formula; case; method; remark; result
CH3CH2CH2C(ads) → CH3CH2CHC(ads) + H(ads) on the Ir(211) surface; -; r2SCAN+rVV10//rev-vdW-DF2; the same calculation in rev-vdW-DF2 missed its lab check; ETS − EIS, with the adsorbed reactant as initial state 0.38 eV
HBr adsorbed on Mo(110) with an I precoverage of 6.2 nm⁻²; slab cell with a surface area of 1.12 nm²; RPBE//rev-vdW-DF2; the same calculation in rev-vdW-DF2 missed its lab check on clean surfaces; "E_ads (negative if bound) 0.53 eV; shift in adsorption energy vs. the clean surface (positive if weaker) 0.49 eV"